First-principles data

We ran PBEsol + spin-orbit coupling + Landauer transport on the stack with 2 ML of (110) BCC Ta between bottom and top (110) BCC W (ordered bottom → top, strained ≤2.7%, close-packed directions in parallel) (remark: the same calculation in r2SCAN missed its lab check on sharp joins of pure metals; an idealized interface) and found that its specific resistance is 1.35 fΩ m², its mean electron reflection probability is 48.8 % and its Landauer conductance per area is 0.3611 ×10¹⁵ S/m².
We ran a collision-limit estimate on PBE0-D3(BJ) on the gas-phase reaction AlMe(OH)2 → Al(OH)2 + Me (remark: not checked against measurements) and found that its log10 of an upper bound on the high-pressure rate constant in s⁻¹ (200 °C) is -19.7, its log10 of an upper bound on the high-pressure rate constant in s⁻¹ (300 °C) is -13.2 and its log10 of an upper bound on the high-pressure rate constant in s⁻¹ (400 °C) is -8.6.
When the oxidative attack of Br<sub>2</sub> on the Ga–As bond of the GaCl<sub>2</sub>(H<sub>2</sub>O)–AsH<sub>2</sub> cluster model of GaAs in water (microsolvated by 3 additional H2O, c(etchant) = 1 mol/L, oxidation in multiple steps) is calculated with LC-ωPBE-D3(BJ)/SMD//B3LYP-D4 (remark: this method missed its lab check; no saddle was found, so a constrained structure stands in for it; includes the metal's uptake of water; the metal may hold too few waters), the Gibbs energy of the third transition state relative to the separated reactants (As-Br forms and H transfer, 25 °C) is -97.7 kJ/mol.
We ran r2SCAN+rVV10//rev-vdW-DF2 on the reaction cyclo[C(CHC)CHCHCHCH]* → CHCHCHC(CH)CHC* on Rh(111) precovered with 4.0 CO per nm² (1.01 nm² cell) (remark: not checked against measurements; the slab's lower magnetic state isn't used) and found that its reaction energy (each species adsorbed separately) is 0.62 eV.
When SiHI<sub>2</sub> on Si-terminated hexagonal MoSi<sub>2</sub>(10-11) is calculated with r2SCAN+rVV10//rev-vdW-DF2 (remark: the same calculation in rev-vdW-DF2 missed its lab check; the surface itself rearranges; an adsorbate has partly split; some starts fell apart, so it may be short-lived), the formation energy (against HI(g), SiH4(g) and H2(g)) is -2.89 eV.
We ran r2SCAN+rVV10 on wurtzite-type Al<sub>0.75</sub>Sc<sub>0.25</sub>N with gallium substituted on 8.33% of the cation sites ((0001) film, -1% epitaxial strain, one Al<sub>32</sub>Sc<sub>12</sub>Ga<sub>4</sub>N<sub>48</sub> SQS supercell) (remark: not checked against measurements) and found that its longitudinal sound speed along c at open circuit is 9.29 km/s.
We ran transition-state theory on r2SCAN+rVV10 on the reaction O-H* + AlMe3 → O-AlMe2* + CH4 (first ligand exchange) on hydroxylated monoclinic HfO<sub>2</sub>(-111) with 2.3 terminal and 2.3 bridging OH/nm² (1.31 nm² surface cell) (remark: this method missed its lab check on barriers) and found that its log10 of the rate constant of crossing the barrier in s⁻¹ (from the adsorbed state, 100 °C) is 6.9, its log10 of the rate constant of crossing the barrier in s⁻¹ (from the adsorbed state, 200 °C) is 8.3, its log10 of the rate constant of crossing the barrier in s⁻¹ (from the adsorbed state, 300 °C) is 9.2 and its log10 of the rate constant of crossing the barrier in s⁻¹ (from the adsorbed state, 400 °C) is 9.8.
We ran RPBE//r2SCAN+rVV10 on the etch step Cl(g) → Cl (on the site's own Si), with the surface's Si-Si (the named bond) parted (the first reaction of Cl• near the Si-Si back bond of (*Si)2SiCl2; once the site has reacted with 1 HCl) on Si(111) with a full layer of H, one on each top Si atom (1.15 nm² surface cell) (remark: r2SCAN+rVV10 missed its lab check on barriers; a barrierless path may exist; a structure isn't fully relaxed; another bond may react more easily; its electronic state is in doubt; semilocal DFT tends to lower or remove radicals' barriers; the etchant has already bound at the start; the path was followed in a higher electronic state; the saddle may be that of another motion) and found that its activation barrier (from the start of the path) is 0.27 eV.
We ran r2SCAN+rVV10 on Hf<sub>0.5</sub>Zr<sub>0.5</sub>O<sub>2</sub>:Gd (Pca2₁, 12.5% cation-site substitution, 3.12% of O sites vacant for charge balance) (film orientation (001), biaxial strain -2%, alloy model: one Hf<sub>14</sub>Zr<sub>14</sub>Gd<sub>4</sub>O<sub>62</sub> SQS, domain state: single, tensor axes: 1 = long axis, 3 = P direction from the fluorite reference) (remark: not checked against measurements) and found that its piezoelectric constant e33 is -0.46 C/m², its piezoelectric constant e31 is 0.14 C/m², its piezoelectric constant e32 is -1.41 C/m², its piezoelectric constant e15 is 0.35 C/m² and its piezoelectric constant e24 is 0.85 C/m².
We ran CCSD(T)//ωB97X-D3(BJ) on gaseous CF2=C=CF2 (name: tetrafluoroallene) (remark: not checked against measurements) and found that its anion vertical detachment energy is 1.89 eV.
We ran r2SCAN+rVV10 on the etch step *MoCl2 + *Cl → MoCl3(g) (the Mo is an adatom, and takes Cl from the terrace) on Mo(110) at a terrace loading of 0.9 Cl/nm² (1.12 nm² surface cell) (remark: not checked against measurements) and found that its reaction energy (to the adsorbed product in its lowest form found) is 0.73 eV.
We ran RPBE//rev-vdW-DF2 on CHCCHCHCCHC adsorbed on Ru(10-11) (remark: the same calculation in rev-vdW-DF2 missed its lab check) and found that its formation energy (against CH4(g) and H2(g)) is 8.21 eV.